formula  system  theory  remark  result
parallel bilayer InSe sliding from the AbbA BccB to the AbbA CaaC configuration  +2% equibiaxial strain, bottom-up stacking notation, uppercase anions  rev-vdW-DF2  not checked against measurements; sensitive to the choice of valence shells  shear-type domain boundary energy (Frenkel-Kontorova) 0.654 eV/nm; line energy of a tensile domain wall in the Frenkel-Kontorova model 1.054 eV/nm; tensile soliton width (Frenkel-Kontorova model) 5.10 nm
bare Ge(100), with buckled dimers (p(2×2))  surface Ge atom (bonded to 3 Ge, and to F of the adsorbate; 0.4 Å below the adsorbate-free surface's top heavy atom; one of 3 alike) beside reacted ClF3 (split into Cl (on Ge) and 3 × F (on Ge)), coverage 0.78 per nm²  r2SCAN ΔSCF on r2SCAN+rVV10 geometries  a 3p hole stands in for the 3d one; other products may be lower  Ge 3d5/2 binding energy (referenced to the vacuum level of the adsorbate-free surface, calibrated to one measured line) 34.48 eV; Ge 3d5/2 binding energy shift relative to the substrate peak 0.68 eV; initial-state contribution to the substrate-referenced germanium 3d5/2 binding-energy shift 0.35 eV; ΔBE_final(Ge 3d5/2) vs. substrate peak 0.33 eV
Cu native-oxide surrogate, Cu$_{2}$O(100) with 5.6 bridging OH per square nanometer  reaction O-H* + MoOF4 → O-MoF4(OH)*, 1.43 nm² supercell, gas pressure 10 Pa  transition-state theory on HSE06-D3(BJ)//r2SCAN+rVV10  r2SCAN+rVV10 missed its lab check on sticking probabilities; an electron probably moves on adsorption; its electronic state is in doubt; with estimated vibrations  log10 of the surface reaction rate constant relative to the adsorbed state, k in s⁻¹, T = 250 °C 0.8
a-In–Ga–Zn–O with cation ratio In:Ga:Zn = 1:2:1  O atom (bonded to 1 In and 2 Ga at 1.87 to 2.11 Å), defect-free, melt-quenched sample 4  r2SCAN with semicore states  such values missed their lab check; a learned potential made the glass  ¹⁷O quadrupolar coupling constant C_Q 6.73 MHz
cyclo[CH2CH2CH2CHCH] adsorbed on Ru(10-11)  -  detailed balance with unit sticking on optB88-vdW//rev-vdW-DF2  the same calculation in rev-vdW-DF2 missed its lab check on binding energies  log10 k$_{des}$ (s⁻¹) at 200 °C -0.2; log10 k$_{des}$ (s⁻¹) at 300 °C 2.9; log10 k$_{des}$ (s⁻¹) at 400 °C 5.1
amorphous HfO$_{2}$ with 6.7 OH per 100 Å² of surface  full inhibitor layer of aniline (bound by aniline + OH* → C6H6N* + H2O), 1.19 nm² supercell, coverage of 4.2 molecules/nm²  r2SCAN+rVV10  one patch of a glass that a learned potential made; the full layer is unfavourable at 200 °C and 100 Pa  largest pinhole diameter after desorption of the least strongly bound molecule 2.3 Å; van der Waals surface coverage 0.95; D$_{max}$ of the openings in the layer 1.2 Å; average height of each molecule's highest atom above the surface 4.2 Å
amorphous In-Ga oxide (In:Ga = 1:5)  12 In atoms, defect-free, quenched sample 1  r2SCAN meta-GGA  such values missed their lab check, which had only other elements; a learned potential made the glass  avg. ¹¹⁵In QCC magnitude (C_Q, all sites) 241 MHz; mean absolute ¹¹⁵In quadrupolar coupling constant C_Q over the 6 sites coordinated by 5 O atoms 261 MHz; mean absolute ¹¹⁵In quadrupolar coupling constant C_Q over the 6 sites coordinated by 6 O atoms 221 MHz
F on O's site in amorphous In-Ga oxide (In:Ga = 3:1)  at an O site originally bonded to Ga at 1.89 Å, Ga at 1.98 Å, In at 2.15 Å, In at 2.45 Å  r2SCAN meta-GGA  a learned potential made the glass; not checked against measurements; one site in one model; in a larger cell the conduction band may take its electrons  E$_{c}$ − ε(+/−) -1.71 eV